Simulation summary

compound & space group & system & theory & remark & result & experimental value \\
\hline
SnNb₃S₈ & Imm2 & neutral v_S (site 3 of 4), supercell size: 24 atoms, reference: pure elements & r²SCAN & doubtful: it includes the strain energy of another functional's geometry & formation enthalpy 2.31 eV & - \\
ordered Cs₀.₅Li₀.₅Br₀.₅Cl₀.₅ & P4/nmm & - & PET-OMat-S (machine-learned potential) & - & Voigt–Reuss–Hill shear modulus 6.17 GPa; Young's modulus (Voigt–Reuss–Hill average) 16.30 GPa; elastic modulus C11 22.30 GPa; elastic modulus C12 19.25 GPa; elastic modulus C13 5.79 GPa; elastic modulus C33 31.12 GPa & - \\
ordered HgS₀.₅Te₀.₅ & Pmn2₁ & - & GGA-PBEsol & - & volumetric mass density 7.824 g/cm3; nearest-neighbor distance averaged over all atoms 2.605 Å; lattice parameter a 4.378 Å; b lattice parameter 7.586 Å; lattice parameter c 7.168 Å; mean bond length at the Te site for 4-fold coordination 2.799 Å & - \\
SnPb & F4̄3m & neutral v_Pb, supercell size: 32 atoms, chemical potential limit: Pb-rich & RPBE & - & formation enthalpy 1.46 eV & - \\
MoW₂Ge₂Si₄(010) & Imm2 & film thickness 19.6 Å & GGA-PBE & - & work function φ 4.83 eV & - \\
ordered Ge₀.₂₅Si₀.₇₅(112̄0) & R3m & d_slab = 7.8 Å, hydrogen termination & r²SCAN & - & electron affinity χ 3.38 eV & - \\
MgCd2C3N6 & C2/m & - & HSE & - & theoretical band gap 3.78 eV & - \\
TaNbO5 & P21/m & (010) surface, 3.8 Å film & GGA-PBE & doubtful: it includes the strain energy of another functional's geometry & surface energy per unit area 0.50 J m-2 & - \\
VTiMo2N4 & P-3m1 & O substituting for N (next to 3 Mo and 3 V), 6.25% O & GGA-PBEsol & - & density of states within about 0.4 eV of the Fermi energy 0.398 states/eV per atom & - \\
anticotunnite Cs₂Se & - & neutral v_Cs (3-fold site), supercell of 24 atoms & r²SCAN & - & average outward breathing displacement of the defect's nearest neighbours 0.263 Å; largest displacement of a host atom 0.374 Å & - \\
RhLi₄H₄(001) & I4/m & film thickness 8.1 Å & GGA-PBEsol & - & surface energy per unit area 0.71 J m-2 & - \\
Ga₂CdNa & Fm3̄m & - & GGA-PBE & doubtful: the cell and its end members may not have kept one structure & mixing energy relative to NaCd₃ and NaGa₃ in the Fm3̄m structure 22.16 meV atom⁻¹ & - \\
SrH2 & Fm-3m & (111) surface, 10.2 Å film & HSE06@PBE & - & ionization potential 4.79 eV & - \\
ordered W₀.₅Mo₀.₅Si₂ & Cmme & - & PET-MAD-S 1.6 (machine-learned potential) & without LO-TO splitting & highest Γ-point phonon frequency 440 1/cm & - \\
CoB & Pnma & (100) surface, 7.6 Å film & GGA-PBEsol & - & surface energy per unit area 3.53 J m-2 & - \\
ZnPtTi₂(110) & P4mm & film thickness 9.1 Å & GGA-PBE & - & nearest-neighbor distance averaged over all atoms 2.635 Å; slab thickness between the outermost nuclei 7.491 Å; shortest nearest-neighbor distance 2.507 Å & - \\
ZrHfAl₄C₅ & Cm & Si_Al (site 2 of 4), 1 in every 12 substituted & RPBE & - & density of states within about 0.4 eV of the Fermi energy 0.091 states/eV per atom & - \\
ordered InAl₀.₇₅Ga₀.₂₅Se₃ & R3 & neutral v_In (site 1 of 4), supercell size: 40 atoms, reference: pure elements & GGA-PBE & - & formation enthalpy 3.74 eV & - \\
W₃Ta₂Ti & P2/m & - & PET-OMAD-S (machine-learned potential) & - & lowest optical-branch frequency at the BZ center (negative for an imaginary mode) 79.28 1/cm & - \\
GeSiO4 & P21212 & Bi substituting for Ge, 1 in 4 & GGA-PBE & - & theoretical largest spacing between adjacent energy levels near the Fermi level 1.440 eV; theoretical E_LUMO − E_HOMO 0.000 eV & - \\
Al₇CuMo₂Ta & Cm & neutral v_Mo (next to 9 Al and 3 Cu), supercell of 33 atoms & GGA-PBEsol & - & average outward breathing displacement of the defect's nearest neighbours -0.038 Å; largest displacement of a host atom 0.233 Å & - \\
BiSnSbTe₄ & R3m & nanosheet, layer count 1 & r2SCAN+rVV10 & - & theoretical band gap 0.87 eV & - \\
Al₂GaSrSi(112̄0) & P3̄m1 & film thickness 4.2 Å & GGA-PBE & - & work function φ 3.74 eV & - \\
dhcp Co(0001) & - & film thickness 14.1 Å & GGA-PBEsol & doubtful: it includes the strain energy of another functional's geometry & surface energy per unit area 2.46 J m-2 & Co (Fm-3m): mean surface energy 1.95 J/m² (solid at melting point) \\